Calculated properties

Formula; Space group; System; Theory; Remark; Result
clean Si(001)-2×1, strained by −1.5% in its plane; -; reaction AsH3(g) → AsH2* + H* (dissociative adsorption) at the two atoms of one dimer (bare Si and bare Si), 2.29 nm² cell; HSE06-D3(BJ)//r2SCAN+rVV10; not checked against measurements; "adsorption energy before reaction, E(adsorbed) − E(separated) -1.23 eV; ΔE_rxn from the separated reactants to the product -2.58 eV"
amorphous In-Ga-Zn-O (In:Ga:Zn = 2:2:1); -; "In atom (bonded to 6 O; 2.81 Å from the defect) at interstitial H (charge +1; as a hydroxyl; nearest metals Ga at 2.5 Å, Zn at 2.6 Å, In at 2.8 Å, In at 2.8 Å and In at 3.0 Å)"; LAK on r2SCAN geometries; "such values missed their lab check, which had only other elements; a learned potential made the glass"; C_Q(¹¹⁵In) -268 MHz
OH-terminated α-cristobalite SiO2(101) bearing 4.9 single Si–OH groups per square nanometer; -; "surface O atom (bonded to H and Si, and to W of the adsorbate; donating an H bond to O; 0.3 Å below the adsorbate-free surface's top heavy atom) beside the adsorbed product of the step O-WF5* + Si2H6 → O-WHF4* + SiH2(SiH3)F (earlier: WF6 binds at O-H and loses F as HF), surface concentration Γ = 0.61 nm⁻²"; HSE06 ΔSCF on r2SCAN+rVV10 geometries; "its lab check passed, but had no case like this; the product may have lower forms"; "O 1s core-level binding energy (CLBE, from the surface's pre-adsorption vacuum level, aligned to one measured peak) 538.73 eV; O 1s CLS relative to the substrate component 0.78 eV"
Ru(0001) with adsorbed RuHCl(CO)3; -; -; rev-vdW-DF2; "a ligand is bound by another atom than usual; some starts fell apart, so it may be short-lived"; "shortest adsorbate-surface Ru-Ru bond length 2.67 Å; nearest-neighbour C_ads–Ru_surf distance 2.03 Å; nearest-neighbour O_ads–Ru_surf distance 2.22 Å; nearest-neighbour Cl_ads–Ru_surf distance 2.42 Å; nearest-neighbour H_ads–Ru_surf distance 1.93 Å; Ru-C bond length of the adsorbed species 1.92 Å"
SF4 adsorbed at the bare (0001) face of α-Al2O3; -; molecular adsorption, coverage 0.73 nm⁻²; HSE06-D3//r2SCAN+rVV10; "not checked against measurements; partly dissociated, with a bond stretched by over 18%; at best metastable, as a reacted form is lower in r2SCAN+rVV10"; adsorption energy (negative if bound) -1.66 eV
a-InGaZnO4 (cooling rate 3 K/ps); -; "In atom (bonded to 6 O; 3.99 Å from the defect) at an O vacancy holding one H (charge +1; as H on metal; the missing O was bonded to 2 Ga and 2 Zn; nearest metals Zn at 1.6 Å, Zn at 2.2 Å, Ga at 2.3 Å, Ga at 2.6 Å and Ga at 3.5 Å)"; r2SCAN; "such values missed their lab check, which had only other elements; a learned potential made the glass"; "C_Q(¹¹⁵In) 220 MHz; quadrupole asymmetry parameter η 0.30"
P21/c-phase ZrO2 with 3.12% of cation sites La, 3.12% of cation sites Ga and 1.56% of O sites vacant to compensate charge; -; zero stress, one Zr30LaGaO63 special quasirandom structure (SQS); r2SCAN+rVV10; not checked against measurements; "bulk modulus K (VRH) 169 GPa; GH 85 GPa"
pair of neutral N and S atoms in vacuum; -; for the lowest-energy unrestricted determinant found; scalar-relativistic r2SCAN; -; "mean-square total spin ⟨S²⟩ at a distance of 0.1 Å 3.75; mean-square total spin ⟨S²⟩ at a distance of 0.125 Å 3.75; mean-square total spin ⟨S²⟩ at a distance of 0.15 Å 3.75; mean-square total spin ⟨S²⟩ at a distance of 0.2 Å 0.76; mean-square total spin ⟨S²⟩ at a distance of 0.25 Å 0.76; mean-square total spin ⟨S²⟩ at a distance of 0.3 Å 0.76"
amorphous In-Ga-Zn-O (In:Ga:Zn = 5:1:3); -; "O atom (bonded to 2 In and 2 Zn; 3.31 Å from the defect) at an O vacancy holding two H (charge 0; as two H on metals; the missing O was bonded to 2 In and 1 Zn; nearest metals In at 2.1 Å, In at 2.1 Å, Zn at 2.2 Å, In at 3.2 Å and Zn at 3.2 Å)"; HSE06 on r2SCAN geometries; "such values missed their lab check; a learned potential made the glass; the sign means little, as η is near 1"; C_Q(¹⁷O) 2.34 MHz
MgAl2O4 spinel; Fd-3m; Cu on Al's site; HSE06; this method missed its lab check on levels; "zero-phonon line (ZPL) for electron capture at q = 0 4.28 eV; structural relaxation energy after a defect of charge 0 captures an electron 1.28 eV; average phonon energy for electron capture in charge state 0 78 meV; S (Huang–Rhys, lower bound) for e⁻ capture at q = 0 16.5; configuration-coordinate crossing-point barrier for electron capture by the 0 charge state 1.75 eV; photoluminescence peak energy for radiative recombination of a conduction-band electron with the defect in charge state 0 3.00 eV"
organosilicate glass (SiCOH) with CH2 as a quarter of its bridges (modelled as Si32C16O48H32); -; reaction Si-O + H2O → Si-OH + H-O of one molecule with one Si-O bond, at one 1.63 Å bond picked as typical, with the attacked Si bonded to 4 O, and the leaving O to 2 Si at an angle of 144° to the bond; r2SCAN on r2SCAN+rVV10 geometries; "not checked against measurements; the glass is a bond-switching model"; relative energy ΔE of the reactant complex (free gas + empty glass = 0) -0.29 eV
scandium trialuminide; Pm-3m; freestanding (111) thin film (t = 0.47 nm), 2-layer slab; r2SCAN; -; DOS at EF 0.986 states/(eV atom)
atomic silicon adsorbed on molybdenum (110) with carbon preadsorbed at 12.5 atoms/nm²; -; slab area 1.12 × 10⁻¹⁴ cm² per cell; optB88-vdW//rev-vdW-DF2; "the same calculation in rev-vdW-DF2 missed its lab check on clean surfaces; the surface itself rearranges; the layer rearranges into a lower form than its reference; the layer has a lower arrangement that the search missed; may include a further rebuilding of the surface"; "formation energy (reference species: SiH4(g), H2(g)) -1.72 eV; ΔΔE_ads vs. clean surface (positive = weaker binding) -0.67 eV"
amorphous indium-gallium oxide (3:1 In:Ga); -; "In atom (with a share of the trapped electrons; neighbours O at 2.12, 2.22, 2.24, 2.27 and 2.61 Å; nearest metal In at 2.79 Å; 5.37 Å from the defect) at an O vacancy holding one H (charge -1; as H on metal; the missing O was bonded to 3 In and 1 Ga; nearest metals Ga at 1.6 Å, In at 2.3 Å, In at 2.6 Å, In at 3.0 Å and In at 3.6 Å)"; r2SCAN; "such values missed their lab check, which had only other elements; a learned potential made the glass; it may ionize in a larger cell; metals trap two of the electrons, and in HSE06 such forms are almost never as stable as charge +1"; "C_Q(¹¹⁵In) -154 MHz; quadrupole asymmetry parameter η 0.54"
Ga-substituted SiGe (F-43m, 3.12% Ga occupancy on the Ge site, 7.3×10²⁰ cm⁻³); -; non-SOC calculation, ordered alloy host at its undoped r2SCAN lattice constants, periodic neutral impurity array; r2SCAN; not checked against measurements; "v_doped/v_undoped (band velocity at the Fermi surface, supercell folding corrected) 1; Bloch character of the unfolded band at the Fermi energy 94 %; fraction of the band's weight on gallium at the Fermi surface 4.3 %; site-projected band weight at the Fermi surface (replaced atom, before doping) 1.9 %"
amorphous Ga-Zn oxide (Ga:Zn = 2:1); -; "O atom (neighbours Ga at 1.81 Å (which has 4 O), Zn at 1.89 Å (3 O), Zn at 1.96 Å (4 O); 3.1 Å from the defect) at an O vacancy (charge +1; the missing O was bonded to 2 Ga and 1 Zn; nearest metals Zn at 1.9 Å, Ga at 2.1 Å, Ga at 2.3 Å, Ga at 3.5 Å and Zn at 3.8 Å)"; LAK on r2SCAN geometries; "a learned potential made the glass; this form is never the stable one in HSE06"; "l = 0 component of the spin population in the atom's PAW augmentation sphere 0.006 electrons; p component of the local spin magnetization in the PAW sphere 0.053 electrons"
B-doped β-Ga2O3 (C2/m, 4.17% of Ga sites substituted, 1.6×10²¹ cm⁻³); -; periodic neutral impurity centers of C1h symmetry, 4 O in the first coordination shell, pristine r2SCAN lattice vectors, non-SOC calculation; r2SCAN; "not checked against measurements; another form is close in energy, and other methods may prefer it"; "energy shift upon doping of the lowest component of the split valence band maximum -0.007 eV; spectral weight of the lowest sublevel of the split valence band edge 8 %; energy of the second-lowest VBM-derived level in the doped crystal relative to the undoped VBM 0.036 eV; VBM spectral weight (second split component from the bottom) 64 %; shift on doping of the third-lowest level into which the valence band edge splits 0.149 eV; spectral weight of the third-lowest level into which the valence band edge splits 10 %"
a-HfO2 slab with 6.7 surface OH per nm²; -; "methoxo(methyl)bis(methylcyclopentadienyl)hafnium adsorbed on a full inhibitor layer of acetylacetone (enol) (bound by Hacac + OH* → C5H7O2* + H2O; 3.3 per nm²), less one molecule per cell,, 1.19 nm² of surface per supercell"; transition-state theory on r2SCAN+rVV10; "not checked against measurements; one patch of a glass that a learned potential made; with estimated vibrations"; "Arrhenius activation energy of molecular desorption at 250 °C 0.75 eV; log10 of the pre-exponential for desorption of the adsorbed molecule without reaction, in s⁻¹, at 250 °C 18.8; log10 of the molecular desorption rate constant in s⁻¹ at 150 °C 9.8; log10 of the molecular desorption rate constant in s⁻¹ at 250 °C 11.5; log10 of the molecular desorption rate constant in s⁻¹ at 350 °C 12.7"
TaN(10-11) surface reaction Ta(NH3)Br4* → Ta(NH2)Br4* + H* (ε phase, N-terminated slab); -; -; optB88-vdW//rev-vdW-DF2; "the same calculation in rev-vdW-DF2 missed its lab check; a reactant or product has no intact minimum"; forward barrier Ea,fwd, referenced to the adsorbed reactant 1.22 eV
x = 1.5 composition of a-SiOₓ modeled by Si44O66; -; reaction Si-O + HF → Si-F + H-O of one molecule with one Si-O bond, single representative bond, d(Si–O) = 1.63 Å, ∠Si–O–Si = 146°, attacked Si bonded to 3 O + 1 Si, leaving O to 2 Si; PBE0-D3(BJ) on r2SCAN+rVV10 geometries; "not checked against measurements; the glass is a bond-switching model"; relative energy ΔE of the reactant complex (free gas + empty glass = 0) -0.33 eV
perovskite KTaO3; -; (001) film at +2% biaxial strain, space group Amm2, pseudocubic axes a ≤ b; PBEsol; not checked against measurements; "average polar displacement of Ta along a 0.105 Å; mean polar off-centring of tantalum along the b axis 0.104 Å; average polar displacement of Ta along c 0.000 Å"
zinc-blende SiGe; -; Co_i, ordered alloy, at the energy minimum of the migration path; HSE06; "a rival form or path lies close; not checked against measurements"; principal value of the isotropic elastic dipole tensor, P, for q = +1 and EF = E_VBM (positive = expansive) 3.1 eV
clean W(110); -; AlCl3 adsorbed, lateral cell area 1.13 nm², under 10 Pa of gas; transition-state theory on r2SCAN+rVV10; -; common logarithm of the fraction of sites occupied by the intact molecule at equilibrium at 250 °C, disregarding reactions 0.0
twin boundary on (30-32) in WC-type MoP; -; -; r2SCAN; -; radius of the largest empty sphere, measured to the nearest atom center 2.44 Å
substitutional hafnium at the Zr site in the 180° polarization domain wall lying on (010) in Pca2_1 Hf0.5Zr0.5O2; -; sign change of the tetragonal order parameter at a locally Pbca wall, polar sheets in register, layer-by-layer cation order along c, charge 0 defect at (x, y, z) = (0.5, 0, 0.5) of the nonpolar parent cell, one every 53 Å² of wall, O crosses the metal plane during wall migration; LDA on r2SCAN+rVV10 geometries; not checked against measurements; "migration barrier for the domain-wall step through the defect, easier direction 0.808 eV; Ea for the wall step through the defect, harder direction 0.815 eV; highest overall energy barrier for domain-wall motion past the defect in the easier direction 0.810 eV; overall barrier to wall passage through the defect, higher-barrier direction 0.815 eV; DW migration barrier, defect-free, same wall area 0.766 eV"
clean Co(0001); -; "MoCl5 adsorbed on a full inhibitor layer of bis(dimethylamino)dimethylsilane (bound by SiMe2(NMe2)2 → SiC6H17N2* + ½ H2; 0.7 per nm²), 1.47 nm² of surface per supercell"; rev-vdW-DF2//r2SCAN+rVV10; "not checked against measurements; its electronic state is in doubt; the inhibitors move aside, over an unknown barrier"; E_ads of the molecule (negative = bound) -4.12 eV
gaseous Al(acac)3; -; name: tris(acetylacetonato)aluminium; ωB97X-D3(BJ); -; "distance from the aluminum centre to a ligand oxygen atom 1.886 Å; min ∠O-Al-O 89 °; maximum bond angle θ(O-Al-O) 180 °"
amorphous Ga2O3; -; Ga atom (bonded to 5 O at 1.85 to 2.24 Å), defect-free, quenched sample 3; r2SCAN with semicore states; "such values missed their lab check; a learned potential made the glass; the sign means little, as η is near 1"; ⁷¹Ga quadrupolar coupling constant C_Q -16.8 MHz
brookite TiO2 with 2 Al for Ti and 2 Sb for Ti in 8 formula units; -; space group P-1, lowest-energy configuration sampled, fully relaxed at zero pressure; r2SCAN+rVV10; "not checked against measurements; the brookite cell's phonons weren't tested"; "shortest crystallographic axis length 5.151 Å; length of the intermediate cell axis 5.433 Å; largest unit cell length 9.097 Å; formula unit volume Vfu 31.83 Å^3; max. displacement from ideal site 0.12 Å"
gaseous MoCl4(NCMe); -; name: (acetonitrile)tetrachloromolybdenum; PBE0-D3(BJ)//ωB97X-D3(BJ); the singlet is spin-contaminated, so the true gap is probably about twice this; singlet–triplet electronic energy gap (ES − ET) 0.34 eV
pair of neutral Kr and Sn atoms in vacuum; -; for the lowest-energy unrestricted determinant found; scalar-relativistic r2SCAN; -; "net number of unpaired electrons at 0.7 Å 2; net number of unpaired electrons at 0.8 Å 2; net number of unpaired electrons at 0.9 Å 2; net number of unpaired electrons at 1 Å 2; net number of unpaired electrons at 1.1 Å 2; net number of unpaired electrons at 1.2 Å 2"
AuTi3H3; Pm-3n; r2SCAN-relaxed structure; HSE06; -; "ballistic conductance per unit area across the (001) plane 0.233 ×10¹⁵ S/m²; ballistic conductance per unit area across the (110) plane 0.242 ×10¹⁵ S/m²; ballistic conductance per unit area across the (111) plane 0.247 ×10¹⁵ S/m²"